Simulation summary

At the r2SCAN meta-GGA level, CsNa$_3$PbO$_4$ in P$\bar{1}$ shows a formation energy per atom of -1.43 eV/atom.
According to r2SCAN meta-GGA, MnAlSi in Pnma has a formation energy per atom of -0.26 eV/atom.
At the r2SCAN meta-GGA level, Y$_5$HfZn$_6$ in Immm shows a formation energy per atom of -0.33 eV/atom.
At the r2SCAN+rVV10 level, C$_{11}$H$_{11}$NO$_3$S in P$\bar{1}$ shows a formation energy per atom of -0.29 eV/atom.
According to r2SCAN meta-GGA, Sc$_4$Co$_3$Zn in P4/mmm has a formation energy per atom of -0.32 eV/atom.
At the r2SCAN meta-GGA level, FrLa(SeO$_3$)$_2$ in C2/c shows a formation energy per atom of -1.89 eV/atom.
At the r2SCAN meta-GGA level, HfTaCo2H6 in Amm2 shows a formation energy per atom of -0.24 eV/atom.
According to r2SCAN+rVV10, RbCdScSe3 in P21/m has a formation energy per atom of -1.45 eV/atom.